Calculated properties

We ran DFT (r2SCAN) on anatase-type ZrO2(101) [I41/amd] and found that its VBM depth below vacuum is 7.45 eV. When Heusler Ru2HfAl(210) is calculated with DFT (r2SCAN), the WF is 4.03 eV. When Fe5Co4 [I4/mmm] is calculated with DFT (r2SCAN), the V/N is 11.4 Å³/atom. We ran hybrid DFT (HSE06) on Bi15MoAs8S12 [P3m1] and found that its calculated band gap is 0.64 eV. We ran DFT (r2SCAN) on ZrAs2(100) [Pnnm] and found that its WF is 4.18 eV. When YZrGa4(001) [I-4m2] is calculated with RPBE, the RPBE ΔE_ads(*N) is -0.94 eV. When BaNi5Ga3(0001) [P63/mmc] (spin polarisation off) is calculated with DFT (r2SCAN), the γ_surf is 0.85 J m-2. We ran DFT (r2SCAN) on Ru4Al3 [R-3] and found that its shear modulus of elasticity is 120 GPa and its E is 308 GPa. We ran DFT-PBEsol on B2 CoAl [Pm-3m] and found that its magnetic moment is 0.00 Bohr magnetons per atom. We ran DFT (r2SCAN) on Nb14CrB30 [P6/mmm] and found that its enthalpy of formation is -0.73 eV per atom. When Zn4GaAl5Se12 [P1] is calculated with r2SCAN+rVV10, the enthalpy of formation is -0.88 eV per atom. We ran DFT (r2SCAN) on Ga3BAs4(120) [Pmn21] and found that its γ_surf is 0.66 J m-2. When a neutral missing bismuth atom in KNaBiS2 [Pc] is calculated with r2SCAN+rVV10, the change in net magnetic moment per vacancy is 1 μB. When Sr3Ag5S6 [P31m] is calculated with DFT (r2SCAN), the enthalpy of formation is -1.07 eV per atom. We ran DFT (r2SCAN) on Sc3As2 [Pnma] and found that its magnetic moment is 0.00 Bohr magnetons per atom. When CuZn10GaS12 [P3] is calculated with r2SCANh, the enthalpy of formation is -0.97 eV per atom. When V3W2O12 [Pbcn] is calculated with DFT (r2SCAN), the shear modulus of elasticity is 36 GPa and the E is 94 GPa. When Na2SrO2 [P-3m1] is calculated with r2SCAN+rVV10, the mass density is 3.70 g/cm³, the energy relative to the most stable decomposition products is 17 meV atom⁻¹ and the cohesive energy (E_coh) is 4.01 eV per atom. When LiSrCuGeSe4 [I-4] is calculated with HSEsol, the V/N is 23.2 Å³/atom. We ran r2SCAN+U on NaCuO2 [C2/m] and found that its shear modulus of elasticity is 38 GPa and its E is 97 GPa. When BeTe [P63mc] is calculated with DFT (r2SCAN), the magnetic moment is 0.00 Bohr magnetons per atom. When HfGeO3 [R-3] is calculated with DFT (r2SCAN), the enthalpy of formation is -2.60 eV per atom. When BaGdNi4Si4 [P4/mmm] is calculated with DFT (r2SCAN), the enthalpy of formation is -0.66 eV per atom. We ran DFT (r2SCAN) on Cd3ZnO4 [Pmn21] and found that its V/N is 15.0 Å³/atom.